HfVCN [P3m1] was studied in PBEsol (remark: doubtful), where its D(E) averaged from about 0.2 eV below to about 0.2 eV above E$_{F}$ equals 0.174 states/eV per atom. Within RPBE, tungsten phosphide (WP) [P6$_{3}$/mmc, No. 194] (at 2.5 GPa, started as NiAs type) is found to have a D(E) averaged from about 0.2 eV below to about 0.2 eV above E$_{F}$ of 0.373 states/eV per atom and a mean carrier speed at the Fermi energy of 6.904 10⁵ m/s. tantalum niobium nitride (Ta$_{2}$NbN$_{3}$) [P-6, No. 174] was studied in PBEsol, where its D(E) averaged from about 0.2 eV below to about 0.2 eV above E$_{F}$ equals 0.105 states/eV per atom. Within r²SCAN, Pt$_{3}$PdGeSi$_{3}$ [Pm, No. 6] is found to have a D(E) averaged from about 0.2 eV below to about 0.2 eV above E$_{F}$ of 0.219 states/eV per atom. An ultrathin sheet of hafnium zirconium tantalum selenide (HfZrTaSe$_{6}$) (+1.5% biaxial strain in its plane) was studied in LDA, where its D(E) averaged from about 0.2 eV below to about 0.2 eV above E$_{F}$ equals 0.343 states/eV per atom. Within PBEsol, TiWCN [R3m, No. 160] is found to have a D(E) averaged from about 0.2 eV below to about 0.2 eV above E$_{F}$ of 0.332 states/eV per atom and a mean carrier speed at the Fermi energy of 6.294 10⁵ m/s. Within SCAN, copper aluminum oxide (CuAlO$_{2}$) [P3m1, No. 156] (remark: doubtful) is found to have a D(E) averaged from about 0.2 eV below to about 0.2 eV above E$_{F}$ of 0.248 states/eV per atom. Ti$_{4}$C$_{3}$N [Pm-3m, No. 221] (-1.5% uniaxial strain along [001]) was studied in PBEsol, where its D(E) averaged from about 0.2 eV below to about 0.2 eV above E$_{F}$ equals 0.219 states/eV per atom, its E(ε) − E(0) equals 3.861 meV/atom and its uniaxial stress σ (positive in tension) equals -8.653 GPa. Within PBEsol+D3(BJ), gold bismuth antimonide (AuBi$_{2}$Sb$_{2}$) [Aea2, No. 41] is found to have a D(E) averaged from about 0.2 eV below to about 0.2 eV above E$_{F}$ of 0.421 states/eV per atom. Mn3Ni3SbP2 [P-6] (-1.2% biaxial strain in the (0001) plane) was studied in PBE, where its D(E) averaged from about 0.2 eV below to about 0.2 eV above E$_{F}$ equals 0.687 states/eV per atom, its spin polarization near E$_{F}$ equals -31.87 %, its largest on-site spin moment equals 2.441 Bohr magnetons, its E(ε) − E(0) equals 2.623 meV/atom and its average in-plane stress (tensile positive) equals -2.899 GPa. Cu$_{3}$PAs [Pmm2, No. 25] was studied in r2SCAN+D3(BJ), where its D(E) averaged from about 0.2 eV below to about 0.2 eV above E$_{F}$ equals 0.478 states/eV per atom. Within PBE, BaSrFeBiO6 [F-43m] (+1% uniaxial strain along [110]) (remark: not the ground state; doubtful) is found to have a D(E) averaged from about 0.2 eV below to about 0.2 eV above E$_{F}$ of 0.055 states/eV per atom and a spin polarization near E$_{F}$ of -61.99 %.